Simulation summary

* perovskite KTaO3 with 2 Na for K in 8 formula units, one quasi-random cell, stress-free: DFT (PBEsol) (remark: not checked against measurements) relative energy ΔE referenced to 0.75 perovskite KTaO3 and 0.25 perovskite NaTaO3 22.9 meV per formula unit
* amorphous SiO2 with 4.1 F per nm², etch step (*O)2SiF2 + H2O(g) → (*O)SiF2(OH) + *OH (H2O breaking the Si-O back bond; once the site has reacted with 1 HF), at the Si that starts bonded to F at 1.56, F at 1.57, O at 1.60 and O at 1.60 Å, whose 1.60 Å bond breaks, 1.45 nm² cell: RPBE//r2SCAN+rVV10 (remark: not checked against measurements; one patch of a glass that a learned potential made; one site of one small amorphous model; the surface is metastable, as it has a lower form) ΔE_ads prior to reaction (< 0 when bound) 0.01 eV, ΔE (separated reactants → product) -0.07 eV, relative energy of the product at the best site found (separated reactants as zero) 0.04 eV
* the reaction HCOOH* → COOH* + H* on Ru(0001) precovered with 2.5 acac per nm², 1.59 nm² cell, acac: acetylacetonate: optB88-vdW//rev-vdW-DF2 (remark: the same calculation in rev-vdW-DF2 missed its lab check on clean surfaces' barriers; any barrier to entering the layer is left out; the saddle is mainly another motion than the bond's breaking) ETS relative to the gas-phase reactant -0.50 eV
* fluorinated β-Ga2O3(010), with 11.6 F per nm², ligand transfer F* + BCl3 → Cl* + BFCl2, which hands Cl to a top Ga atom (originally bonded to 3 F and 2 O), 1.37 nm² cell: ωB97M-V//r2SCAN+rVV10 (remark: r2SCAN+rVV10 missed its lab check on barriers; a higher saddle may lie on the way; a more strongly bound state lies off this path; no saddle was found; the ligand ends on another atom; the surface is metastable, as it has a lower form) maximum energy climb along the path through desorption, from any state to a later one 0.54 eV